DFT results

Compound; System; Theory; Remark; Result
Ru substituting for one Si atom at a depth of 0.6 Å in Co/Si-terminated CoSi(100); -; rev-vdW-DF2; this method missed its lab check on pure metals; segregation energy ΔE_seg referenced to a like site 4.4 Å beneath the surface (negative values favour this site) -0.65 eV
bare (-111) surface of monoclinic HfO2; etch step HCl(g) → Cl (on 1 Hf) + H (on 1 O) (HCl splitting its H-Cl bond, starting over Hf and O), surface unit cell of 1.31 nm²; HSE06-D3(BJ)//r2SCAN+rVV10; not checked against measurements; energy of the product relative to the separated reactants -2.22 eV
first transition state in the aqueous cleavage of the Si-O bond of Si(OH)2F-OSi(OH)3 (a cluster model of SiO2) by NH2OH (by its O); "3 further explicit waters, etchant at 1 mol/L, associative path; at this point: Si-O forms"; B3LYP-D4/C-PCM; -; "Si–O distance to the leaving group 1.625 Å; absolute value of the imaginary frequency 170 cm^-1; forming Si–O bond distance 2.328 Å; angle between the forming bond and the leaving-group bond 84 degrees"
a-InGaZnO4 (low density, 5.53 g/cc); "Zn atom (bonded to 4 O; 3.66 Å from the defect) at an O vacancy holding one H (charge +1; as H on metal; the missing O was bonded to 2 In and 1 Zn; nearest metals In at 1.9 Å, In at 2.0 Å, In at 3.2 Å, Zn at 3.4 Å and In at 3.4 Å)"; DFT-r2SCAN; "not checked against measurements; a learned potential made the glass; includes a lasting rearrangement of the glass; without the cell's charged background, about 0.2 eV higher per unit of positive charge; with the core hole its sign may differ"; "Zn 1s binding energy shift in the initial-state approximation, relative to the Zn mean in the pristine film -0.07 eV; Zn 1s BE shift (initial state only, same atom, defective minus pristine) -0.20 eV"